First-principles data

## In7CrSi4F24 (space group P-43m)
PBE0 results
computed band gap: 3.0 eV

## Mo8Ru56O (space group P3m1), no spin
r²SCAN results
computed band gap: 0.0 eV